| Compound | System | Functional | Remark | Result |
|---|---|---|---|---|
| bare Cu(111) | reaction [C3H7O]* + HfCp(NMe2)3 → NMe2* + [C3H7O]Hf(C5H5)(NMe2)2 (HfCp(NMe2)3 = (cyclopentadienyl)tris(dimethylamido)hafnium) at a full inhibitor layer of isopropanol (bound by iPrOH → C3H7O* + ½ H2; 3.4 per nm²), less one molecule per cell,, 1.48 nm² cell, gas at 10 Pa | transition-state theory on rev-vdW-DF2//r2SCAN+rVV10 | not checked against measurements; a lower path may exist; with estimated vibrations | Arrhenius activation energy of the reaction from the adsorbed state at 250 °C 1.72 eV; log10 k_fwd (k_fwd in s⁻¹, adsorbed reactant) at 250 °C -6.8; log10 of the reverse rate constant in s⁻¹ at 250 °C -2.6; base-10 logarithm of the reactive sticking coefficient, 250 °C -18.1 |
| clean (100)-oriented TiN surface | tricarbonyl(trimethylenemethane)ruthenium adsorbed on a full inhibitor layer of dichlorodimethylsilane (bound by SiMe2Cl2 → SiC2H6Cl* + Cl*; 1.7 per nm²), 1.78 nm² slab cell, gas phase at 10 Pa | transition-state theory on optB88-vdW//r2SCAN+rVV10 | not checked against measurements; its electronic state is in doubt; with estimated vibrations | log₁₀ of the equilibrium fractional surface coverage of the undissociated molecule at 250 °C, reactions excluded -2.3 |
| amorphous HfO2 with 6.7 OH per nm² | reaction O-H* + Hf(NEtMe)4 → O-Hf(NEtMe)3* + HNEtMe (Hf(NEtMe)4 = tetrakis(ethylmethylamido)hafnium) at a full inhibitor layer of (dimethylamino)trimethylsilane (bound by SiMe3(NMe2) + H* → SiC3H9* + C2H7N; 2.5 per nm²), 1.19 nm² cell, gas at 10 Pa | transition-state theory on ωB97M-V//r2SCAN+rVV10 | not checked against measurements; a surface atom is drawn up, over an unknown barrier; one patch of a glass that a learned potential made; other bonds change too; with estimated vibrations | lg(k_des/s⁻¹) for gaseous product desorption, T = 250 °C 9.3 |
| amorphous Al2O3 with 7.2 OH per nm² | reaction O-H* + MoO2Cl2 → O-MoO2Cl* + HCl at a full inhibitor layer of trimethoxy(phenyl)silane (bound by SiPh(OMe)3 + H* → SiC8H11O2* + CH4O; 1.8 per nm²), 1.11 nm² cell | r2SCAN+rVV10 | not checked against measurements; one patch of a glass that a learned potential made; the slab has a lower form | ETS − E(separated reactants) 0.04 eV; Ea from the adsorbed state 0.89 eV; reaction energy from the separated reactants to the adsorbed products -0.01 eV; reaction energy to the fully separated products, referenced to the separated reactants -0.38 eV |
| (0001) surface of ruthenium with all fcc hollow sites occupied by hydrogen atoms | tricarbonyl(trimethylenemethane)ruthenium adsorbed, surface cell area 1.01 nm² | r2SCAN+rVV10 | not checked against measurements | molecular adsorption energy, E(surface + molecule) − E(surface) − E(molecule) -0.53 eV |
| methylated amorphous SiO₂ with 2.8 Si-CH₃/nm² and 1.4 OH/nm² (model of SiOCH) | reaction OH* + Si(OH)(OtBu)3 → C12H27O4Si* + H2O (Si(OH)(OtBu)3 = tris(tert-butoxy)(hydroxy)silane) at a full inhibitor layer of (dimethylamino)trimethylsilane (bound by SiMe3(NMe2) + H* → SiC3H9* + C2H7N; 0.7 per nm²), surface cell area 1.45 nm² | rev-vdW-DF2//r2SCAN+rVV10 | not checked against measurements; one patch of a glass that a learned potential made; the slab may have a lower form | ETS − E(separated reactants) 0.93 eV; Ea from the adsorbed state 1.80 eV; increase in TS energy caused by the inhibitor, relative to the uninhibited surface, each at its best site 0.45 eV; reaction energy from the separated reactants to the adsorbed products 0.65 eV; reaction energy to the fully separated products, referenced to the separated reactants 0.37 eV |
| bare W(110) slab | reaction SiH3(NiPr2) → SiH2(NiPr2)* + H* (SiH3(NiPr2) = (diisopropylamino)silane) at a full inhibitor layer of butanethiol (bound by BuSH → C4H9S* + ½ H2; 6.1 per nm²), less one molecule per cell,, 1.48 nm² slab cell, gas phase at 10 Pa | transition-state theory on rev-vdW-DF2//r2SCAN+rVV10 | not checked against measurements; from a constrained structure, not a true saddle; the reference layer relaxed to a lower form; the top may be a constrained point on the way into the layer; with estimated vibrations | Arrhenius activation energy of the reaction from the adsorbed state at 250 °C 1.32 eV; log10 k_fwd (k_fwd in s⁻¹, adsorbed reactant) at 250 °C -0.6; log10 of the reverse rate constant in s⁻¹ at 250 °C 6.5; base-10 logarithm of the reactive sticking coefficient, 250 °C -14.9 |